Calculated properties

| Crystal | Space group | Case | Theory | Remark | Result |
|---|---|---|---|---|---|
| α-cristobalite SiO2(101) surface with 4.9 single silanol groups per nm² | - | band of the Si-O stretch of OH bonded to Si (mixed with the bend of OH bonded to Si; motion of the slab's own bonds; 5 modes per cell) at the reacting site before the step O-SiMe3* + AlMe3 → O-AlMe2* + SiMe4 (earlier: SiMe3(NMe2) binds at O-H and loses NMe2 as HNMe2), in-plane cell area of 1.6 nm² | rev-vdW-DF2 | - | mean length of the stretching bonds 1.644 Å |
| single Cu adatom on monolayer h-BN under 1.5% of biaxial tension | - | - | transition-state theory on r²SCAN+rVV10 | this method missed its lab check on barriers | rate per path of hopping in the easiest direction (25 °C) 5.6e+09 s⁻¹; rate per path of hopping in the easiest direction (100 °C) 1.8e+10 s⁻¹; rate per path of hopping in the easiest direction (250 °C) 6.7e+10 s⁻¹ |
| AlSb | F-43m | Cd on Al's site at the Al core of the 30° Shockley partial, Burgers vector 1/6⟨112⟩, line along ⟨110⟩, glide plane (111), core structure: glide set, with its core atoms paired along the line, one defect per 17.5 Å of line | dielectric-dependent r²SCAN hybrid on r²SCAN geometries | the same calculation in r2SCAN missed its lab check in Si; includes the potential of a charged line, which depends on the cell | binding energy to the dislocation (positive if they attract, charge -1) 0.11 eV |
| cuprite (dicopper oxide) | - | Zn_Cu–V_O complex, q = +1 | r2SCAN meta-GGA | such values missed their lab check | initial-state O 1s binding-energy shift from the perfect crystal (one atom 2.7 Å from the defect's centre) 0.52 eV; initial-state O 1s binding-energy shift from the perfect crystal (one atom 3.7 Å from the defect's centre) 0.27 eV |
| θ-Al2O3 | C2/m | F on O's site next to F on O's site, charge -1, spin 1/2, on the O site with 3 Al at a mean 1.83 Å and the O site with 3 Al at a mean 1.79 Å, about C1 symmetry, nucleus: O with 3 Al at 1.79 to 1.84 Å, 3.36 Å from the atom with the most spin | r²SCAN on HSE06 geometries | in a test radical the isotropic part was over 25% off the all-electron value | isotropic ¹⁷O hyperfine coupling a -49.9 MHz; axial ¹⁷O hyperfine coupling b (A∥ = a + 2b) -4.33 MHz |
| the reaction NH3* + Br* → NH2* + HBr* on Si/Ti-terminated C54-TiSi2(131) (axes a < b < c) | - | - | r²SCAN+rVV10//rev-vdW-DF2 | not checked against measurements | reaction energy (each species adsorbed separately) 1.84 eV |
| bimolecular oxidative-addition reaction between CoCl2(g) and CH3CH2I(g) producing Co(C2H5)Cl2I(g) | - | - | transition-state theory with Eckart tunneling on r²SCAN-D4//ωB97X-D3(BJ) | the same calculation in ωB97M-V missed its lab check on rates; needs a change of spin, so may be far slower; may be far slower at low pressure; backside and radical paths weren't searched | log10 of the rate constant in cm³ molecule⁻¹ s⁻¹ (100 °C, quartet path, high-pressure limit) -16.4; log10 of the rate constant in cm³ molecule⁻¹ s⁻¹ (200 °C, quartet path, high-pressure limit) -15.6; log10 of the rate constant in cm³ molecule⁻¹ s⁻¹ (300 °C, quartet path, high-pressure limit) -15.1; log10 of the rate constant in cm³ molecule⁻¹ s⁻¹ (400 °C, quartet path, high-pressure limit) -14.6 |
| gas-phase reaction W(CO)5(NCMe) → W(CO)4(NCMe) + CO | - | NCMe: acetonitrile | a collision-limit estimate on PBE0-D3(BJ) | not checked against measurements | log10 of an upper bound on the high-pressure rate constant in s⁻¹ (200 °C) -2.0; log10 of an upper bound on the high-pressure rate constant in s⁻¹ (300 °C) 1.6; log10 of an upper bound on the high-pressure rate constant in s⁻¹ (400 °C) 4.1 |
| gaseous Rh(GeH2Cl)Cl2 | - | - | ωB97M-V//ωB97X-D3(BJ) | - | ground-state spin multiplicity 3 |
| B1 lead(II) selenide | - | Li_Pb | HSE06 hybrid DFT | this method missed its lab check | highest stable charge 0.00 e; lowest stable charge -1 e |
| amorphous indium gallium zinc oxide with an atomic ratio of In:Ga:Zn = 3:2:1 | - | In atom (bonded to 4 O at 2.07 to 2.11 Å), pristine, quenched model 5 | r²SCAN with semicore states | such values missed their lab check, which had only other elements; a learned potential made the glass | quadrupole coupling C_Q of ¹¹⁵In -299 MHz |
| gaseous MoCp2(OH) | - | name: bis(cyclopentadienyl)(hydroxo)molybdenum | binary-encounter-Bethe (BEB) theory on G0W0 levels//ωB97X-D3(BJ) | not checked against measurements | electron-impact ionization rate coefficient (Maxwellian electrons, kT = 2 eV) 3.1e-15 m³/s; electron-impact ionization rate coefficient (Maxwellian electrons, kT = 3 eV) 1.5e-14 m³/s; electron-impact ionization rate coefficient (Maxwellian electrons, kT = 5 eV) 6.6e-14 m³/s; electron-impact ionization rate coefficient (Maxwellian electrons, kT = 10 eV) 2.7e-13 m³/s |
| volume diffusion of Ir in fcc Rh | - | - | RPBE | the same calculation in r2SCAN missed its lab check | energy of the substitutional Ir above the most stable state of Ir there 0.00 eV; energy of the pair of substitutional Ir and a vacancy on Rh sites above the most stable state of Ir there 1.67 eV |
| gaseous CoCp(PH3) | - | name: (cyclopentadienyl)(phosphine)cobalt | binary-encounter-Bethe (BEB) theory on G0W0 levels//ωB97X-D3(BJ) | not checked against measurements | peak total electron-impact ionization cross section 21.9 Å²; electron energy at the peak of the ionization cross section 77 eV |
| pristine Ir(111) | - | surface Ir atom (bonded to 9 Ir, and to N of the adsorbate; 0.1 Å above the adsorbate-free surface's top heavy atom) beside intact adsorbed HNEt2, at a coverage of 0.98/nm² | r²SCAN+rVV10 | - | shortest bond length Ir-Ir 2.73 Å; longest bond length Ir-Ir 2.76 Å; bond length Ir-N (to the adsorbate) 2.19 Å |
| gas-phase ligand-exchange reaction WOF4 + SiCl(CH3)3 → WOClF3 + SiF(CH3)3 | - | - | PBE0-D3(BJ)//ωB97X-D3(BJ) | not checked against measurements | activation enthalpy at 298 K (from separated reactants, singlet path) 60.2 kJ/mol |
| single Pd atom adsorbed at an A-type, square-microfaceted step of Hf(0001) | - | - | RPBE | the same calculation in r2SCAN+rVV10 missed its lab check on barriers; the slab's magnetism may be an artefact | hopping barrier on the upper terrace 0.290 eV; hopping barrier along the step's foot 0.460 eV; barrier for descending the step by a hop, from its upper edge 1.034 eV; Ehrlich-Schwoebel barrier by a hop (descent saddle less terrace saddle) 0.825 eV; barrier for descending the step by exchange, from its upper edge 1.122 eV; Ehrlich-Schwoebel barrier by exchange (descent saddle less terrace saddle) 0.914 eV |
| reaction Ta((CH3)3CN)(N(CH3)2)3(NH3)* → Ta((CH3)3CN)(N(CH3)2)3(NH2)* + H* on N-terminated ε-TaN(10-11) | - | - | harmonic transition-state theory on RPBE//rev-vdW-DF2 | a pose with a barely broken bond is lower; further bonds break past the saddle | log10 of the forward rate constant in s⁻¹ (200 °C) 9.6; log10 of the forward rate constant in s⁻¹ (300 °C) 10.3; log10 of the forward rate constant in s⁻¹ (400 °C) 10.7 |
| F absorbed interstitially just beneath the CoAl(110) surface with Al/Co termination | - | weakest-bound F at 10.3 atoms/nm² (7/cell), most stable site at 2.15–4.3 Å depth, others still adsorbed | rev-vdW-DF2 | - | vibrational frequency of F in the fixed host (lowest of three modes) 232 cm⁻¹; vibrational frequency of F in the fixed host (middle of three modes) 289 cm⁻¹; vibrational frequency of F in the fixed host (highest of three modes) 526 cm⁻¹ |
| (0001) face of beta-Si3N4 carrying 6.0 NH2 sites and 6.0 NH sites per nm² | - | band of the bend of NH bonded to two Si (the 4th highest in wavenumber of 4 such; one mode per cell) at the reacting site after the step N-H* + SiCl4 → N-SiCl3* + HCl, in-plane cell area of 1.5 nm² | DFT (PBEsol) | such values missed their lab check in r2SCAN+rVV10; the product may have lower forms | harmonic wavenumber 993 cm-1 |
| dissociation of adsorbed SiH2I2 into adsorbed SiHI2 and adsorbed H on Ni-terminated δ-Ni2Si(100), axes ordered b < a < c, at a CH2CHCH2 precoverage of 2.9 nm⁻² | - | in-plane cell area 1.05 nm² | r²SCAN+rVV10//rev-vdW-DF2 | the same calculation in rev-vdW-DF2 missed its lab check on clean surfaces' barriers; the layer rearranges into a higher form than its reference, and a lower one may exist | reverse activation barrier from the separately adsorbed products 0.68 eV; energy of the transition state relative to the gas-phase reactant -1.54 eV; energy of the transition state less that on the clean surface, both relative to the gas 1.21 eV |
| C | Fd-3m | Cl on C's site, net spin 2 μB at charge -1 and 1 μB at charge -2 | r2SCAN meta-GGA | one charge would lose its carrier to a band; this method missed its lab check | transition level above valence band (-1/-2) 4.62 eV; transition level below conduction band (-1/-2) -0.27 eV |
| amorphous indium gallium zinc oxide with an atomic ratio of In:Ga:Zn = 1:1:4 | - | O atom (bonded to 1 In, 1 Ga and 2 Zn; 3.24 Å from the defect) at an O vacancy holding one H (charge +1; as H on metal; the missing O was bonded to 1 Ga and 2 Zn; nearest metals Ga at 1.8 Å, Zn at 2.1 Å, Zn at 2.8 Å, Zn at 3.2 Å and Zn at 3.3 Å) | HSE06 on r²SCAN geometries | such values missed their lab check; a learned potential made the glass | quadrupole coupling C_Q of ¹⁷O 1.86 MHz |
| isolated slab with 8 metal-atom layers built from bulk P21/c Hf0.5Zr0.5O2 in the (110) orientation | - | Hf and Zr planes interleaved one by one, top and bottom faces each gaining 3 O as peroxide per 38 Å² cell | r²SCAN+rVV10 | not checked against measurements | mean bond length of O bound to 3 cations (at the face with the higher vacuum level) 2.08 Å; mean Bader charge of O bound to 3 cations (at the face with the higher vacuum level) -1.29 e; mean bond length of peroxide O bound to 1 cation (at the face with the higher vacuum level) 2.03 Å; mean Bader charge of peroxide O bound to 1 cation (at the face with the higher vacuum level) -0.56 e; mean bond length of peroxide O bound to 2 cations (at the face with the higher vacuum level) 2.17 Å; mean Bader charge of peroxide O bound to 2 cations (at the face with the higher vacuum level) -0.66 e |